Simulation summary

Compound	Symmetry	Functional	Remark	Bulk elastic modulus [GPa]	experiment
Mg3SiO5	P4/nmm	rigid-ion Morse (force field)	-	146	-
TiNbRu4Al2	R-3m	DFT-PBEsol	-	238	-
ZnAl4HfN6	Cm	MACE-MPA-0 (machine-learned potential)	-	169	-
Fe	Fm-3m, No. 225	DFT-PBEsol	doubtful	319	Fe (Im-3m): bulk modulus = 170 GPa (isothermal)
InGa4Al3Sb4As4	Pm	PET-OMat-S (machine-learned potential)	-	51	-
Li₂ZrMoO₆	R-3, No. 148	DFT (LDA)	-	145	-
Ga2Al4P3Sb3	Pm	r2SCAN+D3(BJ)	-	70	-
Ni2Cu3	C2/m	MACE-MPA-0 (machine-learned potential)	-	152	-
In₂Al₃As₅	R3m, No. 160	PET-OMAD-S (machine-learned potential)	-	61	-
Pb₆SSe₂Te₃	C2/m, No. 12	PET-OMat-S (machine-learned potential)	-	44	-
Mg₄AsBr₃Cl₂	P-62m, No. 189	DFT-r2SCAN	-	34	-
InGaScAlO₆	Cm, No. 8	MACE-MPA-0 (machine-learned potential)	-	135	-
Ba₃CdO₄	Pm-3m, No. 221	MACE-MPA-0 (machine-learned potential)	-	68	-
Sc₄InN₅	Immm, No. 71	SevenNet-l3i5 (machine-learned potential)	-	192	-
ScInAl₂O₆	R3, No. 146	MACE-MPA-0 (machine-learned potential)	-	189	-
Mg₃CdO₄	P-43m, No. 215	MACE-MPA-0+D3(BJ) (machine-learned potential)	-	107	-
Na₃Ag₂Cl₅	Immm, No. 71	DFT-r2SCAN	-	35	-
CoNiAl₂	Cmcm, No. 63	MACE-MPA-0 (machine-learned potential)	-	177	-
YScInGaN₄	P2/m, No. 10	DFT (LDA)	-	200	-
In₃AsP₂	Cc, No. 9	DFT-PBEsol	-	63	-
Zn₆TeS₂Se₃	C2, No. 5	Stillinger-Weber (force field)	-	77	-
Sr3Ca5	I4/mmm	MACE-MPA-0 (machine-learned potential)	-	15	-
TaNbN₂	Pmm2, No. 25	MACE-MPA-0 (machine-learned potential)	-	410	-
Ag₅Cl₃Br₂	Immm, No. 71	GFN1-xTB (tight binding)	-	58	-